Compound; Space group; Case; Method; Remark; Result
hydroxylated α-Al2O3(1-102) with 4.1 terminal and 4.1 bridging OH per nm²; -; ordered monolayer of the aminosilane C14H16F17NSi (O-H* + R-SiMe2(NMe2) → O-SiMe2R* + HNMe2, R = 1H,1H,2H,2H-perfluorodecyl), 2.05 molecules per nm², 1 per cell; BEEF-vdW on rev-vdW-DF2 geometries; "this kind of calculation missed its lab check; such changes were mostly too negative"; coating-induced vacuum level shift without band bending 0.51 eV
Br/GaAs(110) with 3.0 Br atoms nm⁻² adsorbed on the originally clean surface; -; reaction HBr(g) → Br(surface) + 1/2 H2(g), 1.35 nm² cell; HSE06//r2SCAN+rVV10; "r2SCAN+rVV10 missed its lab check on metals; a rebuilt layer, which a real surface needn't reach"; integral reaction energy at this coverage, averaged from zero coverage -0.95 eV
amorphous In-Ga-Zn oxide (In:Ga:Zn = 1:2:1); -; "Ga atom (bonded to 5 O; 3.33 Å from the defect) at an O vacancy holding two H (charge +2; as one H on metal and a hydroxyl; the missing O was bonded to 2 In, 1 Ga and 1 Zn; nearest metals Zn at 2.0 Å, In at 2.2 Å, In at 2.3 Å, Ga at 2.5 Å and In at 3.4 Å)"; HSE06 on r2SCAN geometries; "such values missed their lab check; a learned potential made the glass"; NQCC C_Q for Ga-71 13.6 MHz
transition state of the gas-phase protolysis Ru(C2H5)Cp(CO)2 + CH3OH → Ru(CH3O)Cp(CO)2 + C2H6; -; singlet path, step 2 of 2; ωB97X-D3(BJ); -; "hydrogen–carbon distance for the bond that the reaction forms 1.10 angstrom; Mayer bond order of the new H–C bond made by the reaction 0.97"
alpha-quartz silicon dioxide; P3221, #154; complex of magnesium at the silicon position and tin at the silicon position, charge -1, spin 1/2, about C1 symmetry, nucleus: Si with 4 O at 1.60 to 1.62 Å, 4.62 Å from the atom with the most spin; r2SCAN on HSE06 geometries; "HSE06, which gave the structure, may spread the hole too far; the isotropic part lacks core polarization"; "isotropic hyperfine constant a(²⁹Si) 1.05 MHz; ²⁹Si anisotropic HFCC A_aniso (A∥ = A_iso + 2A_aniso) -0.07 MHz"
amorphous ZrSiO4 with one added Co atom; -; mean over cells' lowest sites; r2SCAN; "not checked against measurements; a learned potential made the glass; charge or spin leaves the guest in some cells"; "ε(+1/0) − Ev 3.50 eV; ε(0/-1) − Ev 3.99 eV"
AlI3 adsorbed on the CH2CHCH2-precovered (2.9 nm⁻²), Al/Ir-terminated IrAl(110) surface; -; 1.02 nm² cell; optB88-vdW//rev-vdW-DF2; "the same calculation in rev-vdW-DF2 missed its lab check on clean surfaces; it may split as it lands"; adsorption energy difference from the bare surface (positive if weaker) 0.63 eV
clean (010)-oriented β-Ga2O3 slab; -; reaction GaCl3(THF)* + 3 H* (on O) → Ga vacancy holding 3 H + GaCl3(THF)(g) at a top Ga atom (originally bonded to 3 O), 1.37 nm² cell; HSE06-D3(BJ)//r2SCAN+rVV10; "not checked against measurements; a state may be metastable; the surface is metastable, as it has a lower form"; energy required for desorption of the etch product 3.09 eV
tetragonal ordered Mg0.5Zn0.5Se; P-4m2, #115; lanthanum at the magnesium position, an ordered alloy; r2SCAN+rVV10; -; Bader charge of the La atom in charge state +1 1.84 e
gas-phase dissociative ionization e⁻ + GeMe3(OMe) → GeMe3 + OCH3⁺ (rearranged) + 2 e⁻; -; -; CCSD(T)//ωB97X-D3(BJ); not checked against measurements; thermochemical onset at 0 K 11.28 eV
hexagonal gallium(III) nitride; -; complex of beryllium at the gallium position and a gallium vacancy defect, net spin 2 μB at charge -2 and 1 μB at charge -3; HSE06; "the pair isn't bound at some charges; such values missed their lab check"; emission FWHM at 0 K for hole capture in charge state -3 0.34 eV
clean Pt(111) single-crystal surface; -; ordered monolayer of the sulfonic acid C6H6O3S (R-SO3H → RSO3* + ½ H2, R = phenyl), 5 molecules per nm², 2 per cell; rev-vdW-DF2; "this kind of calculation missed its lab check; such tilts were far too large; includes a rearrangement of the surface"; mean polar angle of the tail axes w.r.t. the surface normal 1 deg
amorphous ternary oxide containing indium and gallium in a mole ratio of 1 to 2; -; "Ga atom (neighbours O at 1.80, 1.93 and 1.97 Å; nearest metal Ga at 2.90 Å; 1.71 Å from the defect) with the most spin in its sphere at an O vacancy with one H 2.4 Å away (charge 0; as H on metal; the missing O was bonded to 2 In and 1 Ga; the metals nearest to the vacant site are Ga at 1.7 Å, In at 2.0 Å, In at 2.6 Å, In at 3.1 Å and Ga at 3.5 Å)"; r2SCAN; "not checked against measurements; a learned potential made the glass; this method's Ga and In couplings were 30 to 70% too small in two measured radicals; the isotropic part lacks core polarization; this form is never the stable one in HSE06"; "⁶⁹Ga isotropic hyperfine coupling constant 3290 MHz; principal ⁶⁹Ga hyperfine coupling constant of smallest magnitude 3214 MHz; ⁶⁹Ga hyperfine tensor eigenvalue of second-largest magnitude 3216 MHz; principal ⁶⁹Ga HFCC (largest in magnitude) 3442 MHz"
zinc-blende gallium(III) phosphide; -; complex of nitrogen at the phosphorus position and oxygen at the phosphorus position, charge +1, Cs symmetry, local vibrational mode: the highest of 6, mainly a stretch of Ga-N; r2SCAN; -; change in harmonic vibrational frequency on ¹⁵N labelling of the ¹⁴N atom of the defect -16.9 cm^-1
insertion reaction TaI5 + GeH2 → Ta(GeH2I)I4 in the gas phase; -; -; PBE0-D3(BJ)//ωB97X-D3(BJ); "the same calculation in ωB97M-V missed its lab check on transition metals' reaction enthalpies; the bond is only partly broken in the product"; enthalpy change of the reaction at 298 K -195.0 kJ mol⁻¹
monoclinic hafnia; -; complex of nitrogen at the oxygen position and scandium at the hafnium position, charge +1, spin 1/2, on the O site with 3 Hf at a mean 2.08 Å, about C1 symmetry, nucleus: Hf with 7 O at 2.07 to 2.26 Å, 3.1 Å from the atom with the most spin; r2SCAN on HSE06 geometries; -; Voronoi atomic spin population ρ 0.007 electrons